Computed values

formula & space group & method & density of states within about 0.4 eV of the Fermi level [states/eV per atom] & spin polarisation near the Fermi level [%] & largest spin moment on one atom [μB] \\
\hline
FeCoSi & Pnma & WC & 1.159 & -23.72 & 1.074 \\